Computed values

CaMn₂As₂ (P-3m1) / GGA-PBEsol (remark: not the ground state) / density 5.489 g/cm³ / mean distance to the nearest neighbour 2.474 Å / lattice constant a 3.890 Å / lattice constant c 6.921 Å / mean distance from the As site to its 4 nearest neighbours 2.378 Å